With vdW-DF-cx, we obtain for Sn incorporated on the Ga sublattice (site 2 of 4) in Al₄Ga₄As₅Sb₃ in No. 156 (substituted fraction x = 1/12) (remark: doubtful: it includes the strain energy of another functional's geometry) a ΔE_sub of 0.96 eV. Calculations on Se incorporated on the Sb sublattice in Mg₂BaSb₂ in No. 15 (substituted fraction x = 1/16) with DFT-r2SCAN (remark: doubtful: it includes the strain energy of another functional's geometry) yield a ΔE_sub of -0.44 eV. Calculations on Cd incorporated on the Ga sublattice in BiGa₂Au₉ in No. 191 (substituted fraction x = 1/6) with PET-OMAD-S (machine-learned potential) yield a ΔE_sub of 0.43 eV. With SevenNet-0 (machine-learned potential), we obtain for Sb substituting for Mg in MgCd3Zn2O6 in Pm (1 in 4) a ΔE_sub of 3.04 eV. Calculations on Ca incorporated on the Ti sublattice in β-AuTi₃ (substituted fraction x = 1/24) with MS1 (remark: doubtful: it includes the strain energy of another functional's geometry) yield a ΔE_sub of 2.77 eV. Calculations on Cd incorporated on the Mg sublattice (site 2 of 2) in Zn₃Mg₅O₈ in No. 139 (substituted fraction x = 1/10) with vdW-DF3-opt2 yield a ΔE_sub of 4.32 eV. With r²SCAN+SOC, we obtain for W incorporated on the Ta sublattice in Ta₂ScK₃O₉ in No. 164 (substituted fraction x = 1/6) a ΔE_sub of 0.25 eV. With DFT-r2SCAN, we obtain for Fe incorporated on the Cu sublattice in CuTi₅Sb₂ in No. 15 (substituted fraction x = 1/4) a ΔE_sub of 0.41 eV. With rVV10, we obtain for I incorporated on the Se sublattice in Mo₂SeTe₃ in No. 10 (substituted fraction x = 1/4) a ΔE_sub of 1.00 eV. Calculations on B incorporated on the N sublattice in Ta₂CN in No. 36 (substituted fraction x = 1/8) with DFT-HSE06 (remark: doubtful: it includes the strain energy of another functional's geometry) yield a ΔE_sub of 3.67 eV. Calculations on Re incorporated on the W sublattice in cubic WO₃ (substituted fraction x = 1/8) with DFT-r2SCAN (remark: doubtful) yield a ΔE_sub of 1.93 eV. With PET-OMAD-S (machine-learned potential), we obtain for Al incorporated on the Ga sublattice in GaY₃N in No. 166 (substituted fraction x = 1/7) a ΔE_sub of 0.30 eV.